DFT results

HSE06 hybrid DFT predicts that CuGaSe₂ (copper gallium selenide) (P3m1) has a near-Fermi-level density of states (DOS, window half-width ≈ 0.2 eV) of 0.063 states/eV per atom.
HSE06 hybrid DFT gives intermetallic CaYPt₂ (P4/mmm) a near-Fermi-level density of states (DOS, window half-width ≈ 0.2 eV) of 0.412 states/eV per atom, a mean carrier speed at the Fermi energy of 6.689 10⁵ m/s, a Voigt–Reuss–Hill shear modulus of 35.98 GPa, a modulus of elasticity (Hill average) of 93.86 GPa, a c11 of 130.1 GPa and a c12 of 60.90 GPa.
optB88-vdW gives intermetallic Ta₃W₂Ti (Cmm2) a near-Fermi-level density of states (DOS, window half-width ≈ 0.2 eV) of 1.190 states/eV per atom.
TM gives Co₂Si (cobalt silicide) (Fm-3m) a near-Fermi-level density of states (DOS, window half-width ≈ 0.2 eV) of 1.390 states/eV per atom, a mean carrier speed at the Fermi energy of 3.083 10⁵ m/s, a near-E_F spin polarization of -28.12 % and a largest on-site spin moment of 0.170 μ_B.
MN15-L predicts that Mn₃Si (manganese silicide) (Fm-3m) has a near-Fermi-level density of states (DOS, window half-width ≈ 0.2 eV) of 0.859 states/eV per atom, a mean carrier speed at the Fermi energy of 3.184 10⁵ m/s, a near-E_F spin polarization of -33.32 % and a largest on-site spin moment of 3.023 μ_B. In experiments on it, the ordered moment is 0.2 μB (Heusler type, for Mn, Mn II site, approximate).
HSE06 hybrid DFT predicts that Y₄In₃GaSe₂ (yttrium indium gallium selenide) (Pm) (uniaxially strained by +2.4% along [010], zero transverse strain) has a near-Fermi-level density of states (DOS, window half-width ≈ 0.2 eV) of 0.196 states/eV per atom, a ΔE vs. the undeformed cell of 5.924 meV atom⁻¹ and a uniaxial stress σ (positive in tension) of 3.083 GPa.
DFT (PBEsol) predicts that intermetallic ZrPdIn (Cmcm) has a near-Fermi-level density of states (DOS, window half-width ≈ 0.2 eV) of 0.642 states/eV per atom, a Voigt–Reuss–Hill shear modulus of 43.17 GPa, a modulus of elasticity (Hill average) of 116.3 GPa, a Drude ħω_p (rms average over x, y and z) of 3.602 eV, a directionally averaged resistivity–mean free path product of 15.68 10⁻¹⁶ Ω m² and a Poisson's ratio (Voigt–Reuss–Hill average) of 0.347.
DFT (PBEsol) predicts that intermetallic ZrPtPd₂ (P4/mmm) (remark: doubtful: the average over energy may be far from the value at the Fermi level itself, and can even change the other way) has a near-Fermi-level density of states (DOS, window half-width ≈ 0.2 eV) of 0.248 states/eV per atom and a mean carrier speed at the Fermi energy of 3.142 10⁵ m/s.
DFT-LDA gives TiZrGe (P4/nmm) (on the lattice of TiVGe) (remark: doubtful: the average over energy may be far from the value at the Fermi level itself, and can even change the other way) a near-Fermi-level density of states (DOS, window half-width ≈ 0.2 eV) of 0.568 states/eV per atom.
HSE03 predicts that TaWSi₂ (tantalum tungsten silicide) (Pm) (fixed TaWAl₂ cell) has a near-Fermi-level density of states (DOS, window half-width ≈ 0.2 eV) of 0.547 states/eV per atom and a mean carrier speed at the Fermi energy of 3.700 10⁵ m/s.
optB88-vdW gives Sr₂SnPbSi (strontium tin lead silicide) (Pm) (biaxial ε_∥ = +2.4%, (010) plane) a near-Fermi-level density of states (DOS, window half-width ≈ 0.2 eV) of 0.549 states/eV per atom, a ΔE vs. the undeformed cell of 7.028 meV atom⁻¹ and a half-trace of the in-plane stress tensor (compression negative) of 1.328 GPa.
DFT-LDA predicts that InGeSb (Cm) has a near-Fermi-level density of states (DOS, window half-width ≈ 0.2 eV) of 0.526 states/eV per atom and a mean carrier speed at the Fermi energy of 10.43 10⁵ m/s.
AM05 gives intermetallic V₄Ni (C2/m) a near-Fermi-level density of states (DOS, window half-width ≈ 0.2 eV) of 1.129 states/eV per atom.
OFR2 predicts that Mg4Rh2SnGe (P-6m2) has a near-Fermi-level density of states (DOS, window half-width ≈ 0.2 eV) of 0.353 states/eV per atom.
DFT-LDA predicts that intermetallic TaNb (Cmme) has a near-Fermi-level density of states (DOS, window half-width ≈ 0.2 eV) of 1.493 states/eV per atom and a mean carrier speed at the Fermi energy of 4.328 10⁵ m/s.
DFT-LDA predicts that intermetallic LaCuSn (F-43m) has a near-Fermi-level density of states (DOS, window half-width ≈ 0.2 eV) of 0.125 states/eV per atom, a Voigt–Reuss–Hill shear modulus of 38.23 GPa, a modulus of elasticity (Hill average) of 98.97 GPa, a c11 of 168.4 GPa, a c12 of 36.16 GPa and a c44 of 26.05 GPa.